DFT results

Crystal, Case, Functional, Result
rocksalt-structured AlN with 16.7% of its cation sites taken by Ca and 16.7% by Zr, "fully relaxed Al32Ca8Zr8N48 supercell, one special quasi-random structure", r²SCAN+rVV10, mean Bader charge of Al 2.50 e; mean Bader charge of Zr 2.35 e; mean Bader charge of Ca 1.41 e; mean Bader charge of N -2.29 e
"layered hexagonal Al0.75Sc0.25N doped with 16.7 cat% Ga, held flat", "on a wurtzite-phase (0001) template at -3% epitaxial strain, single quasirandom Al28Sc12Ga8N48 supercell", r²SCAN+rVV10, mean Bader charge of Al 2.51 e; mean Bader charge of Ga 1.68 e; mean Bader charge of Sc 1.85 e; mean Bader charge of N -2.21 e